{"compound": "2H-tantalum disulfide", "system": "two-dimensional crystal, 5-layer stack", "method": "PBE+D3(BJ)", "density of electronic states g(E) within roughly 0.2 eV on either side of the Fermi level [states/eV per atom]": 0.745}
{"compound": "selenium", "space_group": "No. 152", "lab value": "C44 = 14.9 GPa (hexagonal, single crystal, 300 K), Poisson's ratio = 0.27", "method": "PBE+D3(BJ)", "elastic modulus C44 [GPa]": 36.22, "Voigt-Reuss-Hill Poisson ratio ν_VRH": 0.224}